{"formula": "AuAgF6", "sg": "P312", "xc": "PBEsol", "mean atomic volume [A^3/atom]": 14.5}
{"formula": "CuAl2-type AgIn2", "case": "under uniaxial strain of +1.5% in the [001] direction", "xc": "PBEsol", "DOS within ~0.2 eV of EF [states/eV per atom]": 0.382}
{"formula": "W5As4", "sg": "I4/m", "xc": "PET-OMAD-S (machine-learned potential)", "remark": "without LO-TO splitting", "maximum zone-center phonon frequency (no LO-TO splitting) [cm^-1]": 305}
{"formula": "MgTaRu2", "sg": "P4/mmm", "xc": "SevenNet-0 (machine-learned potential)", "E_f [eV/atom]": -0.47}